With LDA, we obtain for MnIr5 [P2/m] a N(E) within ~0.4 eV of E_F of 0.955 states/eV per atom, a spin polarisation in the vicinity of the Fermi level of 17.61 % and a maximum local spin moment of 2.432 Bohr magnetons.